Calculated properties

| formula | symmetry | system | functional | remark | result |
|---|---|---|---|---|---|
| Ta on Mo's site beside a vacancy of Te in free-standing monolayer 2H-MoTe2 | - | - | r²SCAN+rVV10 | such values missed their lab check | (-/0) defect level above the top of the valence band 0.42 eV; (-/0) defect level below the bottom of the conduction band 0.76 eV; ε(0/-1) vs. vacuum -4.66 eV; (2-/-) defect level above the top of the valence band 1.68 eV; (2-/-) defect level below the bottom of the conduction band -0.50 eV; ε(-1/-2) vs. vacuum -3.40 eV |
| gaseous TeHPh⁻ | - | doublet, anion of: hydrido(phenyl)tellurium | ωB97X-D3(BJ) | the ion is at best metastable | Te–H distance (center to ligand) 1.673 Å; Te–C distance (center to ligand) 2.476 Å; angle between the Te–C and Te–H bonds 77 ° |
| α-Al2O3 | R-3c | silicon–hydrogen defect pair (Si_Al–H_i), charge -1, C3 symmetry, atom: the defect's Si, with 1 H and 3 O as neighbours | r²SCAN | - | Einstein wavenumber ν̃_E in the stiffest direction with the remaining atoms held fixed 571 cm-1; ν̃_E (intermediate-stiffness axis, all other atoms fixed) 447 cm-1; lowest principal Einstein frequency of the atom with the rest of the lattice held fixed 447 cm-1 |
| AlN | F-43m | Y_Al at the (111) intrinsic stacking fault, charge 0, relative to its site in the bulk | r²SCAN (VASP) | not checked against measurements | E_seg (hexagonal stacking, 0.3 Å from the fault midplane toward the cation face) -0.067 eV; relative defect energy ΔE at a hexagonal (h) site 2.2 Å from the fault mid-plane towards the anion-polar face 0.044 eV; E_seg (cubic stacking, 2.8 Å from the fault midplane toward the cation face) -0.142 eV; relative energy of the site in a cubic-stacked layer 4.7 Å from the fault centre towards the anion-terminated face -0.032 eV; relative energy of the site in a cubic-stacked layer 12.3 Å from the fault centre towards the anion-terminated face -0.002 eV |